Computed values

Calculations on orthorhombic Ag₇ZnLa₂ (Amm2, no. 38) with SOGGA yield a volume of 21.2 Å³/atom.